DFT results

Crystal & Symmetry & System & Functional & Remark & Result \\
\hline
ordered W0.25Mo0.75SeTe & Pm, monoclinic & under biaxial strain of +2.25% in the (001) plane & rev-vdW-DF2 & doubtful & E_strained − E_unstrained 12.03 meV per atom \\
antifluorite sodium oxide & - & under biaxial strain of +1.6% in the (110) plane & DFT-PBE & - & E_strained − E_unstrained 2.316 meV per atom; mean in-plane normal stress in the tension-positive convention 1.460 GPa \\
zinc-blende ZnS & F-43m, cubic & +2% biaxial strain in (001), no Poisson relaxation & DFT-PBEsol & - & E_strained − E_unstrained 7.305 meV per atom; mean in-plane normal stress in the tension-positive convention 3.163 GPa \\
Rb6AuCuO2 & P-6m2, hexagonal & +3.6% biaxial strain in (0001), no Poisson relaxation & DFT-PBEsol & - & E_strained − E_unstrained 4.468 meV per atom; mean in-plane normal stress in the tension-positive convention 0.593 GPa \\
ordered CaMg0.5Zn1.5O3 & R3, rhombohedral & -3% biaxial strain in (0001), no Poisson relaxation & rigid-ion Morse (force field) & - & E_strained − E_unstrained 16.66 meV per atom; mean in-plane normal stress in the tension-positive convention -6.917 GPa \\
AlN & P63/mmc & +1.5% uniaxial strain along [11-20] & MEAM (force field) & - & E_strained − E_unstrained 2.581 meV per atom; stress along the uniaxial loading direction (positive for tension) 6.028 GPa \\
copper hydride (CuH) & P6_3mc, hexagonal & +2% biaxial strain in (10-10), no Poisson relaxation & DFT-PBE & - & E_strained − E_unstrained 5.241 meV per atom; mean in-plane normal stress in the tension-positive convention 4.848 GPa \\
Hg6S2Se3Te & P3m1 & -1% biaxial strain in the (0001) plane & DFT (r2SCAN) & - & E_strained − E_unstrained 1.454 meV per atom; mean in-plane normal stress in the tension-positive convention -0.804 GPa \\
cadmium metaarsenate (CdAs2O6) & P-31m, trigonal & under biaxial strain of -0.75% in the (0001) plane & DFT-PBEsol & - & E_strained − E_unstrained 1.784 meV per atom; mean in-plane normal stress in the tension-positive convention -3.112 GPa \\
zinc-blende gallium nitride & - & uniaxial strain ∥ [111]: +3% & DFT (LDA) & - & E_strained − E_unstrained 11.55 meV per atom; stress along the uniaxial loading direction (positive for tension) 10.97 GPa \\
ordered W0.5Mo0.5O3 & P4/n, tetragonal & under biaxial strain of +1.2% in the (001) plane & DFT-PBEsol & - & E_strained − E_unstrained 1.328 meV per atom; mean in-plane normal stress in the tension-positive convention 1.507 GPa \\
Hf2NbTi3C6 & C2/m & -3.6% biaxial strain in the (001) plane & MACE-MPA-0 (machine-learned potential) & - & E_strained − E_unstrained 61.97 meV per atom; mean in-plane normal stress in the tension-positive convention -26.48 GPa \\
Ga5AlP6 & Cm, monoclinic & under biaxial strain of +3% in the (001) plane & GFN1-xTB (tight binding) & - & E_strained − E_unstrained 14.77 meV per atom; mean in-plane normal stress in the tension-positive convention 3.406 GPa \\
orthorhombic magnesium silicon nitride & - & under biaxial strain of -3% in the (100) plane & SevenNet-0+D3(BJ) (machine-learned potential) & - & E_strained − E_unstrained 20.27 meV per atom; mean in-plane normal stress in the tension-positive convention -10.37 GPa \\
HfSn2S5Se & - & two-dimensional (2D) nanosheet, biaxial in-plane strain ε = -1.2% & DFT-PBEsol & - & E_strained − E_unstrained 3.315 meV per atom; average in-plane stress (tensile positive) -1.121 N/m \\
Ru5GeSi4 & R-3m & +3.6% shear strain between [1-100] and [11-20] & SevenNet-l3i5 (machine-learned potential) & - & E_strained − E_unstrained 2.984 meV per atom; σ_shear 2.052 GPa \\
Sc3RuC4 & Immm, orthorhombic & under biaxial strain of -3% in the (001) plane & DFT-PBEsol & doubtful & E_strained − E_unstrained 28.68 meV per atom \\
In2CTe & R3m, rhombohedral & under biaxial strain of -2% in the (0001) plane & DFT-PBE & - & E_strained − E_unstrained 8.426 meV per atom; mean in-plane normal stress in the tension-positive convention -2.676 GPa \\
GePb3C3Sn & Pm & +2% biaxial strain in the (100) plane & MACE-MPA-0 (machine-learned potential) & - & E_strained − E_unstrained 7.049 meV per atom; mean in-plane normal stress in the tension-positive convention 2.567 GPa \\
V2MoReS8 & - & two-dimensional (2D) nanosheet, +1.5% in-plane uniaxial strain perpendicular to the shortest lattice vector & CHGNet 0.3.0 (machine-learned potential) & - & E_strained − E_unstrained 1.284 meV per atom; uniaxial stress (tension positive) 0.745 N/m \\
TaVRe & Imma, orthorhombic & uniaxial strain ∥ [001]: -1% & PET-MAD-S 1.6 (machine-learned potential) & - & E_strained − E_unstrained 0.736 meV per atom; stress along the uniaxial loading direction (positive for tension) -1.499 GPa \\
Si2CGe & R3m & -1.6% biaxial strain in the (0001) plane & DFT-PBE & doubtful & E_strained − E_unstrained 0.995 meV per atom \\
GeSi3O8 & Immm & -0.75% biaxial strain in the (001) plane & PET-MAD-S 1.6 (machine-learned potential) & - & E_strained − E_unstrained 2.350 meV per atom; mean in-plane normal stress in the tension-positive convention -6.297 GPa \\
ordered Mg0.375Zn0.625O & Pm, monoclinic & under biaxial strain of -1% in the (001) plane & DFT-PBE & - & E_strained − E_unstrained 1.154 meV per atom; mean in-plane normal stress in the tension-positive convention -1.445 GPa \\
CrFeB4 & P-6m2, hexagonal & uniaxial strain ∥ [1-100]: -1% & PET-OMat-S (machine-learned potential) & - & E_strained − E_unstrained 0.848 meV per atom; stress along the uniaxial loading direction (positive for tension) -3.529 GPa \\
ordered Sn0.25Ge0.25Si0.5O2 & P2/m, monoclinic & uniaxial strain ∥ [010]: +2% & DFT-PBE & - & E_strained − E_unstrained 4.277 meV per atom; stress along the uniaxial loading direction (positive for tension) 7.283 GPa \\
K4Li2AsP & Amm2 & -3% biaxial strain in the (001) plane & optB88-vdW & - & E_strained − E_unstrained 6.754 meV per atom; mean in-plane normal stress in the tension-positive convention -1.315 GPa \\
ordered GaP0.25As0.5Sb0.25 & Pm, monoclinic & under biaxial strain of -1.2% in the (001) plane & GFN1-xTB (tight binding) & - & E_strained − E_unstrained 2.603 meV per atom; mean in-plane normal stress in the tension-positive convention -1.417 GPa \\
HfWO4 & P2_1, monoclinic & +4.5% shear deformation between [100] and [010] & revPBE & doubtful: it includes the strain energy of another functional's geometry & E_strained − E_unstrained 8.359 meV per atom \\
anhydrite (calcium sulfate) & - & uniaxial strain ∥ [100]: -0.8% & DFT (r2SCAN) & - & E_strained − E_unstrained 0.505 meV per atom; stress along the uniaxial loading direction (positive for tension) -1.133 GPa \\
BaSrTiPbO6 & Pmm2, orthorhombic & under biaxial strain of +2.4% in the (001) plane & DFT-PBE & - & E_strained − E_unstrained 11.09 meV per atom; mean in-plane normal stress in the tension-positive convention 4.951 GPa \\
Hf5ZrN6 & P-62m, hexagonal & uniaxial strain ∥ [0001]: +2.25% & CHGNet 0.3.0 (machine-learned potential) & - & E_strained − E_unstrained 4.313 meV per atom; stress along the uniaxial loading direction (positive for tension) 5.291 GPa \\